Simulation summary

1. HfZrCo$_2$Zn [Imm2], +2.25% axial strain in the [010] direction: HSE06 N(E) within ~0.2 eV of E$_F$ 0.541 states/eV per atom, elastic strain energy 4.899 meV/atom, uniaxial stress σ (positive in tension) 4.527 GPa
2. Y$_2$Pt$_2$Zn [Immm]: HSE06 N(E) within ~0.2 eV of E$_F$ 0.511 states/eV per atom
3. VWPt₆ [P6̄m2]: r2SCAN N(E) within ~0.2 eV of E$_F$ 0.566 states/eV per atom
4. NiAsTe [P3m1]: BEEF-vdW N(E) within ~0.2 eV of E$_F$ 0.431 states/eV per atom, mean carrier speed at the Fermi energy 6.807 10⁵ m/s
5. TiVAl$_2$ [P4/mmm]: PBEsol N(E) within ~0.2 eV of E$_F$ 0.728 states/eV per atom, mean carrier speed at the Fermi energy 3.246 10⁵ m/s, orientationally averaged unscreened plasma frequency 4.478 eV, intraband plasma energy for polarisation parallel to the basal plane 4.267 eV, bare c-axis plasma frequency ω$_p$,c 4.873 eV, direction-averaged resistivity scaling figure of merit (ρ$_{0λ}$) 10.50 10⁻¹⁶ Ω m²
6. Ti$_5$Cu [P4/mmm]: r2SCAN+SOC N(E) within ~0.2 eV of E$_F$ 1.097 states/eV per atom
7. Nb2Ti2GeSi [P4mm]: r2SCAN N(E) within ~0.2 eV of E$_F$ 0.594 states/eV per atom
8. ZrTiGe$_2$Sb$_2$ [P4mm]: HISS N(E) within ~0.2 eV of E$_F$ 0.302 states/eV per atom
9. Zr$_2$AgAuZn$_2$ [P$\bar{6}$m2]: r2SCAN+rVV10 N(E) within ~0.2 eV of E$_F$ 0.548 states/eV per atom
10. SrRuRhSi2 [I-4m2]: r2SCAN N(E) within ~0.2 eV of E$_F$ 0.413 states/eV per atom, orientationally averaged unscreened plasma frequency 3.972 eV, intraband plasma energy for polarisation parallel to the basal plane 3.440 eV, bare c-axis plasma frequency ω$_p$,c 4.866 eV, direction-averaged resistivity scaling figure of merit (ρ$_{0λ}$) 16.95 10⁻¹⁶ Ω m², ρλ perpendicular to the c-axis 21.07 10⁻¹⁶ Ω m²
11. Ni$_3$Zn$_3$Ge [R$\bar{3}$m]: rev-vdW-DF2 (remark: doubtful) N(E) within ~0.2 eV of E$_F$ 0.510 states/eV per atom
12. B19 MoRh [Pmma], shear strain of +3% between the [100] and [001] directions: r2SCAN+D3(BJ)-ATM N(E) within ~0.2 eV of E$_F$ 0.719 states/eV per atom, mean carrier speed at the Fermi energy 5.250 10⁵ m/s, elastic strain energy 4.421 meV/atom, stress in shear 3.299 GPa
13. zinc blende cobalt mononitride, pressure: 12 GPa: HISS N(E) within ~0.2 eV of E$_F$ 0.584 states/eV per atom, mean carrier speed at the Fermi energy 5.900 10⁵ m/s
14. ZrNbAl4 [F-43m]: HSE06 N(E) within ~0.2 eV of E$_F$ 0.348 states/eV per atom, Hill shear modulus 99.15 GPa, polycrystalline Young's modulus (Hill) 239.2 GPa, c$_{11}$ 279.0 GPa, c$_{12}$ 63.98 GPa, c$_{44}$ 93.93 GPa
15. Ag$_6$InSn [Fm$\bar{3}$m]: WC N(E) within ~0.2 eV of E$_F$ 0.308 states/eV per atom
16. Ca$_2$CuIn [P4/mmm], using the Ca$_2$AgIn cell parameters: rev-vdW-DF2 N(E) within ~0.2 eV of E$_F$ 0.712 states/eV per atom
17. ZrTe [P-6m2], +2.4% biaxial strain in the (10-10) plane: r2SCAN N(E) within ~0.2 eV of E$_F$ 0.129 states/eV per atom, elastic strain energy 14.99 meV/atom, mean in-plane stress (negative in compression) 4.144 GPa
18. Sn$_2$PbSi [P$\bar{6}$m2]: mBEEF N(E) within ~0.2 eV of E$_F$ 0.164 states/eV per atom
19. Ti$_2$GeN [P6$_3$/mmc]: TM N(E) within ~0.2 eV of E$_F$ 0.473 states/eV per atom
20. LaNiO$_3$ [Imma], shear strain of +2.25% between the [010] and [001] directions: r2SCAN N(E) within ~0.2 eV of E$_F$ 0.289 states/eV per atom, elastic strain energy 1.628 meV/atom, stress in shear 2.084 GPa
21. Ge$_5$C$_3$ [Cm], -1% isotropic strain within the (001) plane: GFN1-xTB (tight binding) N(E) within ~0.2 eV of E$_F$ 0.170 states/eV per atom, elastic strain energy 1.214 meV/atom, mean in-plane stress (negative in compression) -0.815 GPa
22. Ga$_5$N$_4$Sb [I$\bar{4}$m2]: PBEsol (remark: doubtful) N(E) within ~0.2 eV of E$_F$ 0.222 states/eV per atom
23. TiMoTaSe$_6$ [P3m1]: optB88-vdW N(E) within ~0.2 eV of E$_F$ 0.463 states/eV per atom
24. Cs$_2$CuPbF$_6$ [Fm$\bar{3}$m]: r2SCAN N(E) within ~0.2 eV of E$_F$ 0.382 states/eV per atom, spin polarization P close to the Fermi level -100 %, maximum local spin moment 0.750 μ_B